| Compound | Case | Method | Energy relative to the unstrained cell [meV/atom] | Mean in-plane stress, positive in tension [N/m] |
|---|---|---|---|---|
| Bi$_{2}$Se$_{2}$Te | nanosheet, in-plane ε$_{xx}$ = ε$_{yy}$ = +0.8% | CHGNet 0.3.0 (machine-learned potential) | 0.184 | 0.095 |